Computed values

Q: What does r²SCAN on HSE06 geometries give for Cl on O's site next to Si on Zr's site in monoclinic ZrO2 [P21/c] (charge 0, spin 1/2, on the O site with 3 Zr at a mean 2.09 Å, about C1 symmetry, nucleus: Zr with 7 O at 2.05 to 2.32 Å, 5.65 Å from the atom with the most spin) (remark: not checked against measurements; this charge is never the stable one)?
A: The ⁹¹Zr nuclear quadrupole coupling constant (NQCC) is -25.6 MHz.